Compound & Space group & Method & Shear modulus [GPa] & Young's modulus [GPa] & experiment \\
\hline
MnTeO$_3$ & Pnma & r2SCAN+U & 45 & 114 & - \\
ordered ZnSe$_{0.5}$S$_{0.5}$ & Pna2$_1$ & r2SCAN+rVV10 & 32 & 84 & - \\
RuO$_3$ & R$\bar{3}$c & r2SCAN & 93 & 206 & - \\
ordered Ge$_{0.625}$Si$_{0.375}$O$_2$ & C2 & r2SCAN & 31 & 61 & - \\
Mn$_3$MoN$_4$ & I$\bar{4}$2m & r2SCAN & 51 & 136 & - \\
CoTiO3F & Cc & r2SCAN+U & 83 & 218 & - \\
CaCO$_3$ & R3m & r2SCAN & 36 & 91 & CaCO3 (calcite): shear modulus = 32 GPa (298 K, average over crystal directions); CaCO3 (calcite, R-3c): Young's modulus = 84.3 GPa \\
Co$_3$Ni & I4/mmm & r2SCAN & 102 & 265 & - \\
MnFeAl2 & I-4m2 & r2SCAN & 52 & 138 & - \\
ZrRh$_4$In$_3$ & I4/mmm & r2SCAN & 71 & 187 & - \\
CaMgFe2O5 & Cmcm & r2SCAN+U & 94 & 238 & - \\
Li3Sc4Cu4BeGa3 & R3m & r2SCAN & 39.8 & 103 & - \\
VO & C2/m & r2SCAN & 100 & 252 & - \\
Ge & I41/a & r2SCAN & 53 & 125 & Ge (Fd-3m): shear modulus = 54.6 GPa, Young's modulus = 132 GPa \\
CsAg & Pm$\bar{3}$m & r2SCAN & 6 & 14 & - \\
YGeF$_7$ & Pmmn & r2SCAN+rVV10 & 32.9 & 82.5 & - \\